## an extra Na atom in amorphous Y2O3, charge +1, Fermi level at mid-gap, mean over cells' lowest sites
DD-PBE0 on r²SCAN geometries results
remark: not checked against measurements; a learned potential made the glass; the glass settled further in some cells
solution energy relative to a free Na atom: -2.61 eV

## N dangling bond (backed by three Ga) near the interface of SiO<sub>2</sub> on the polar faces of GaN, 0.9 Å into the GaN from interface 2, the N face, (000-1), of GaN against SiO2, total charge +1, reaction: N-H + H on an anion → bare N + H2
r²SCAN + transition-state theory with a kT/h prefactor results
remark: one path at one site in one model; more than one step, with one saddle converged; the reactants have a lower arrangement; a lower spin state wasn't relaxed; not checked against measurements
order of magnitude, log10(k/s⁻¹), of the forward rate with zero-point vibrational energy correction at 125 °C: -48.6
order of magnitude, log10(k/s⁻¹), of the forward rate with zero-point vibrational energy correction at 400 °C: -23.2

## Pt(111) slab, initially bare, with O surface coverage of 15.0 atoms per square nanometre, 0.80 nm² surface cell
r²SCAN+rVV10 results
remark: a rebuilt layer, which a real surface needn't reach; r2SCAN+rVV10's magnetism here may be an artefact
mean QTAIM (Bader) atomic charge of added O bonded to 3 Pt: -0.80 e
mean O-Pt bond length for added O bonded to 3 Pt: 2.030 Å

## Co(acac)2 adsorbed on Si-terminated CoSi2(111) precovered with 4.0 Si per nm², 1.49 nm² cell, acac: acetylacetonate
rev-vdW-DF2 results
remark: this method missed its lab check on clean surfaces
chemisorption or physisorption energy (negative if bound): -2.09 eV

## ionizing electron–Si<sub>2</sub>H<sub>5</sub>(NiPr<sub>2</sub>) collision yielding a rearranged NiPr<sub>2</sub> cation, neutral Si<sub>2</sub>H<sub>5</sub> and 2 free electrons in the gas phase, parent molecule: (diisopropylamino)disilane
r²SCAN-D4//ωB97X-D3(BJ) results
remark: not checked against measurements
0 K thermochemical threshold energy: 8.51 eV

## wurtzite GaN with Sr on 16.7% of the cation sites and Ge on 16.7% of the cation sites, stress-free, one quasi-random Ga32Sr8Ge8N48 cell, single domain
DFT-LDA results
remark: the same calculation in r2SCAN+rVV10 missed its lab check; linear only in small strains
piezoelectric strain constant d<sub>31</sub>: -1.9 pm/V
piezoelectric strain constant d<sub>15</sub>: -5.0 pm/V

## indium (In) (I4/mmm)
r²SCAN + Boltzmann transport results
electron mean free path in the a direction at 295 K, as the ρλ product over the electron-phonon resistivity: 7.69 nm
phonon-limited electron mean free path at 295 K along the c axis, calculated as ρλ divided by the phonon-limited resistivity: 6.73 nm
current-weighted electron MFP along a at 295 K: 7.81 nm
current-weighted electron MFP along c at 295 K: 7.43 nm

## the reaction CH3CH2C(O)CHCHCHCH* → CH3CH2C(O)CCHCHCH* + H* on Co(0001)
r²SCAN+rVV10//rev-vdW-DF2 results
remark: the same calculation in rev-vdW-DF2 missed its lab check
activation barrier relative to the adsorbed reactant: 0.84 eV

## clean NiAl(110) slab, surface Al atom (bonded to 6 Ni and 3 Al, and to N of the adsorbate; 0.2 Å above the adsorbate-free surface's top heavy atom) beside intact adsorbed SiH3(NMe2), coverage = 1.08/nm2
PBEsol ΔSCF on r²SCAN+rVV10 geometries results
remark: its lab check passed, but had no case like this; its calibration, in a metal, may not carry over
Al 2p3/2 binding energy (referenced to the Fermi level, calibrated to one measured line): 72.87 eV

## non-crystalline In–Ga–Zn oxide with [In]:[Ga]:[Zn] = 3:1:1, O atom (bonded to 3 In and 1 Zn; 3.50 Å from the defect) at an O vacancy (charge 0; the missing O was bonded to 3 In; nearest metals In at 1.7 Å, In at 1.8 Å, In at 2.2 Å, In at 3.2 Å and Ga at 3.6 Å)
HSE06 on r²SCAN geometries results
remark: such values missed their lab check; a learned potential made the glass
¹⁷O quadrupole coupling constant (C_Q): 3.47 MHz

## hydrolytic Si–N scission by liquid H2O in a Si(NHSiH<sub>3</sub>)F<sub>2</sub>-NHSiH<sub>3</sub> cluster representing silicon nitride, in neat water with 3 additional explicit waters, associative route
PBE0-D3(BJ)/SMD//B3LYP-D4 results
remark: this method missed its lab check; the change with temperature is unreliable; ωB97M-V's Si-N barriers are far below those from measured etch rates
log10(k<sub>Eyring</sub>/s⁻¹) per bond at 80 °C in pure water: 6.0
log10(k<sub>Eyring</sub>/s⁻¹) per bond at 160 °C in pure water: 5.8

## bare C54-TiSi2(001), N atom (in C2H6N; bonded to 2 C, and to Ti of the surface; one of 2 alike) of reacted Sn(NMe2)4 (split into C2H6NSn (on Si and Ti), 2 × C2H6N (on Ti) and C2H6N (on Si)), coverage 0.64 per nm²
RPBE ΔSCF on r²SCAN+rVV10 geometries results
remark: its lab check passed, but had no case like this; the thin slab distorts; the surface is metastable, as it has a lower form; other products may be lower
N 1s binding energy (referenced to the Fermi level, calibrated to one measured line): 397.88 eV

## gas-phase dissociation AlMe(nPr) → AlMe + nPr
ωB97M-V//ωB97X-D3(BJ) results
remark: not checked against measurements
bond cleavage energy at 0 K: 1.53 eV

## O-deficient orthorhombic Pca2_1 HfO<sub>2</sub> with uncompensated vacancies on 6.25% of the O sites, fully relaxed Hf<sub>32</sub>O<sub>60</sub> supercell
DFT (PBEsol) results
remark: not checked against measurements
mean static dielectric constant at fixed strain: 23.2
ε<sub>∞</sub> (mean): 6.21
static k value along the long a-axis at fixed strain: 21.5
ε<sub>b</sub> at fixed strain (static): 25.4
static dielectric constant along the polar c axis at fixed strain: 22.7

## MoN (Pnma), neutral Mo vacancy
PBEsol on r²SCAN geometries results
remark: not checked against measurements; the perfect host can distort, which makes this less sure
defect formation energy with the Mo chemical potential set to bulk Mo: 1.07 eV

## [Ta(HPO<sub>4</sub>)(OH)<sub>3</sub>(H<sub>2</sub>O)<sub>2</sub>](aq), octahedral, singlet, ligand bound by 1 phosphoryl O, protonated at phosphoryl O; ligand, in any protonation state: phosphate
ωB97M-V/SMD//B3LYP-D4 with 12 explicit outer waters results
Σq_IAO(outer H2O): 0.20 e

## reactant complex of the gas-phase ligand exchange Ru(Me-amd)2(CO)2 + AlH3 → RuH(Me-amd)(CO)2 + AlH2(Me-amd), singlet; Me-amd: N,N'-dimethylacetamidinate
ωB97X-D3(BJ) results
ΔS(298 K, 1 bar) relative to separated reactants: -185.1 J/(mol K)
net charge of the first reactant fragment from Hirshfeld population analysis: 0.37 e

## electron-induced heterolysis Ta(NH<sub>2</sub>)<sub>2</sub> → Ta(NH<sub>2</sub>)⁺ + NH<sub>2</sub>⁻ in the gas phase
B2GP-PLYP-D3(BJ)//ωB97X-D3(BJ) results
remark: not checked against measurements; a ground state's spin is unsure
0 K thermochemical threshold energy: 10.70 eV

## beta-Si<sub>3</sub>N<sub>4</sub> (0001) with 6.0 OH and 6.0 NH groups per nm², reaction O-H* + MoO2Br2 → O-MoO2Br* + HBr, in-plane cell area 1.50 nm², pressure of the gas 10 Pa
transition-state theory on r²SCAN+rVV10 results
remark: this method missed its lab check on sticking probabilities; the slab has a lower form
Arrhenius activation energy at 250 °C, relative to the adsorbed state: 0.90 eV
log10 of the prefactor of the reaction from the adsorbed state in s⁻¹ at 250 °C: 13.6
log10 of the forward rate constant from the adsorbed state (s⁻¹) at 250 °C: 4.9
decadic logarithm of the reverse reaction rate constant, k in s⁻¹, at 250 °C: 9.3
log10 of the reaction probability at 250 °C: -5.9

## β-gallium oxide, tellurium at the oxygen position, O site surrounded by 3 Ga atoms averaging 1.91 Å away, m<sub>tot</sub>(q = +2) = 0 μB, m<sub>tot</sub>(q = +1) = 1 μB
hybrid DFT (HSE06) results
remark: a lower electronic state was found; one charge is never the lowest (negative U); the host also self-traps holes; such energies were too low in their lab check
E<sub>em</sub>^vert (h⁺ capture, initial q = +1): 0.53 eV
vertical photoionization energy for hole emission from charge state +2: 4.11 eV

## Ir(111) with 1.0 O/nm² on the terrace, etch step *IrO + *O → IrO2(g) (the Ir is an adatom, and takes O from the terrace), 1.02 nm² surface cell
transition-state theory on rev-vdW-DF2//r²SCAN+rVV10 results
remark: not checked against measurements; a higher saddle may lie on the way; the products lie above the transition state
log10 of the barrier-crossing rate constant in s⁻¹ at 25 °C: -2.4
log10 of the barrier-crossing rate constant in s⁻¹ at 250 °C: 4.2
log10 of the barrier-crossing rate constant in s⁻¹ at 600 °C: 7.7

## isolated Ne⁰–Ag⁰ atom pair, spin-polarized (unrestricted), lowest state found
scalar-relativistic r²SCAN results
N<sub>α</sub> − N<sub>β</sub> at R = 0.5 Å: 1
N<sub>α</sub> − N<sub>β</sub> at R = 0.6 Å: 1
N<sub>α</sub> − N<sub>β</sub> at R = 0.7 Å: 1
N<sub>α</sub> − N<sub>β</sub> at R = 0.8 Å: 1
N<sub>α</sub> − N<sub>β</sub> at R = 0.9 Å: 1
N<sub>α</sub> − N<sub>β</sub> at R = 1 Å: 1

## gaseous In(MeCp)⁻, doublet, anion of: (methylcyclopentadienyl)indium
ωB97X-D3(BJ) results
remark: more diffuse functions might bind the anion more; the ion is at best metastable
ZPE correction: 2.971 eV

## CdS (F-43m), slip by 1/6[11-2] on (111), in the glide set
PBEsol on r²SCAN geometries results
remark: not checked against measurements
unstable SFE with out-of-plane relaxation only: 631 mJ/m²
γ-surface energy at the full slip vector, atoms relaxed only perpendicular to the slip plane: -4.2 mJ/m²

## Nb<sub>5</sub>Pt<sub>3</sub>O (P6<sub>3</sub>/mcm), r²SCAN geometry
hybrid DFT (HSE06) results
ρλ along the a axis at constant λ: 33.1 ×10⁻¹⁶ Ω m²
ρ₀λ product along c (constant mean free path approximation): 13.0 ×10⁻¹⁶ Ω m²
ρλ (constant λ, from direction-averaged σ): 21.8 ×10⁻¹⁶ Ω m²

## process IBr(g) + e⁻ → I⁺(g) + Br(g) + 2e⁻
B2GP-PLYP-D3(BJ)//ωB97X-D3(BJ) results
remark: not checked against measurements
0 K thermochemical threshold energy: 11.91 eV

## wz-CoO(0001) with 5.7 bridging OH nm⁻², as a model of the native oxide on cobalt, reaction O-H* + HfCl4 → O-HfCl3* + HCl at a full inhibitor layer of acetic acid (bound by AcOH + OH* → C2H3O2* + H2O; 5.7 per nm²), less one molecule per cell,, in-plane cell area 1.40 nm², pressure of the gas 10 Pa
transition-state theory on rev-vdW-DF2//r²SCAN+rVV10 results
remark: not checked against measurements; from a constrained structure, not a true saddle; the products lie above the transition state; this method nearly closes the oxide's gap; with estimated vibrations
base-10 logarithm of the per-site net rate in s⁻¹ at 150 °C, assuming no competing reactions: -0.1
base-10 logarithm of the per-site net rate in s⁻¹ at 250 °C, assuming no competing reactions: 3.0
base-10 logarithm of the per-site net rate in s⁻¹ at 350 °C, assuming no competing reactions: 4.0

## dissociation step *MoO<sub>2</sub>(CH<sub>3</sub>)Br → *MoO<sub>2</sub>Br + *CH<sub>3</sub> on the (321) facet of Mo
r²SCAN+rVV10//rev-vdW-DF2 results
remark: the same calculation in rev-vdW-DF2 missed its lab check; further bonds break past the saddle
activation barrier relative to the adsorbed reactant: 0.30 eV

## gaseous MoH(OSi(OH)(OSiH3)2)Cp2
ωB97X-D3(BJ) results
molecular dipole moment: 4.56 D

## TaN(001)/amorphous HfO<sub>2</sub>/TaN(001) with an excess of 4.8 O atoms nm⁻², O atom (bonded to 4 Hf at 2.14 to 2.33 Å; 4.2 Å into the amorphous HfO2 from the electrode's outer plane) in a stack
LAK ΔSCF on r²SCAN geometries results
remark: atoms' shifts narrowly missed their lab check; one small model of the interface; the stack has a lower, rebuilt form; the oxide's binding energies are probably too high
O 1s binding energy relative to the Fermi level, calibrated to one measured line: 531.21 eV

## methylated a-SiO<sub>2</sub> (SiOCH model) with 2.8 Si-CH<sub>3</sub> and 1.4 OH per nm², reaction O-H* + SiH3Cl → O-SiH2Cl* + H2, 1.45 nm² supercell
ωB97M-V//r²SCAN+rVV10 results
remark: not checked against measurements; one patch of a glass that a learned potential made; the slab may have a lower form
reaction energy from the separated reactants to the adsorbed products: -1.28 eV
reaction energy from the separated reactants to the separated products: -1.19 eV
product desorption energy: 0.09 eV

## WSSe monolayer stacked on a MoSe<sub>2</sub> monolayer in the AbA BaB configuration with its Se-W-S planes running upward, atomic planes listed from the bottom, A/B/C for anions, layers strained to share one in-plane unit cell
HSE06 on r²SCAN+rVV10 geometries results
remark: not checked against measurements
computed bandgap: 1.7 eV